Calculated properties

At the HSE06 ΔSCF on r2SCAN+rVV10 geometries level, an N atom (in a molecule with no bond to the surface; bonded to H, N and C; donating an H bond to O) of intact adsorbed benzotriazole on CH3-terminated amorphous SiO2 (4.1 Si-CH3 nm⁻²) (adsorbate coverage of 0.69 per nm²) (remark: not checked against measurements; one small patch, and a learned potential made the glass) shows a core-level N 1s binding-energy shift (relative to N bonded to H, C and N in gaseous benzotriazole) of -1.51 eV.
At the transition-state theory on r2SCAN+rVV10 level, dicarbonyl(methylcyclopentadienyl)(nitrosyl)molybdenum adsorbed on a full inhibitor layer of acetylacetone (enol) (bound by Hacac → C5H7O2* + ½ H2; 3.3 per nm²), less one molecule per cell, on Mo(110) (clean surface) (at a gas pressure of 10 Pa, in a 1.54 nm² simulation cell) (remark: not checked against measurements; with estimated vibrations) shows a log10 of the equilibrium fractional coverage by the intact molecule, ignoring reactions (250 °C) of -7.5.